tetragonal ordered BeSn$_{0.5}$Si$_{0.5}$As$_2$ in I-4 by DFT-HSE06 → calculated band gap E$_g$ 1.31 eV
orthorhombic Ge$_8$MgRb$_6$ in Fmm2 by DFT-HSE06 → calculated band gap E$_g$ 1.63 eV